DFT results

Crystal  Space group  System  Theory  Remark  Result
C3H12NNaO8P2  P-1, #2  conduction electrons  HSE06 + spin-orbit coupling  -  Seebeck coefficient at 300 K (doping 1e+18 per cm³) -539 μV/K; Seebeck coefficient at 300 K (doping 1e+19 per cm³) -342 μV/K; Seebeck coefficient at 300 K (doping 1e+20 per cm³) -156 μV/K; Seebeck coefficient at 300 K (doping 1e+21 per cm³) -25 μV/K
Al2(CN2)3  R-3c  -  r2SCAN meta-GGA  -  volume 10.6 Å³ per atom
W2MoSe4S2  P3m1  -  r²SCAN+rVV10  -  calculated least direct gap with spin-orbit coupling 0.62 eV
potassium lithium yttrium fluoride  P21/c, #14  -  HSE06 hybrid DFT  -  electronic permittivity 2.08; refractive index 1.44; birefringence 0.013; reflectance below the gap 0.033; electronic polarisability 6.83 Å³ per formula unit
sodalite-type Al6Ca4O12Te  -  -  r2SCAN meta-GGA  -  highest polar longitudinal frequency 914 cm-1
PbTeF6  P21/c, #14  -  r2SCAN meta-GGA  -  mean on site force constant (Pb) 95 N/m; mean on site force constant (Te) 476 N/m; mean on site force constant (F) 104 N/m
CuAsO2  C2  -  r2SCAN meta-GGA  signs depend on the cell's orientation  Pockels coefficient (r32) -1.48 pm/V; Pockels coefficient (r12) -1.35 pm/V; Pockels coefficient (r63) -1.03 pm/V; Pockels coefficient (r61) 0.94 pm/V; Pockels coefficient (r43) 0.78 pm/V; Pockels coefficient (r41) -0.60 pm/V
In3Hg2Ag3Te8  P-4, #81  -  r²SCAN + spin-orbit coupling  The undoped crystal's own electrons and holes change the coefficient by 10 μV/K or more up to 10¹⁸ per cm³ at 300 K, up to 10¹⁹ at 600 K and up to 10¹⁹ at 900 K, and the second set's often at heavier doping and lower temperature too. Those values, of which some even have their sign reversed, hang on the gap, and on giving electrons and holes the same relaxation time. r2SCAN usually makes a gap too narrow. HSE06 gives these bands a gap of 0.48 eV  undoped Seebeck coefficient with scattering by density of states (300 K) -143 μV/K; undoped Seebeck coefficient with scattering by density of states (600 K) -72 μV/K; undoped Seebeck coefficient with scattering by density of states (900 K) -55 μV/K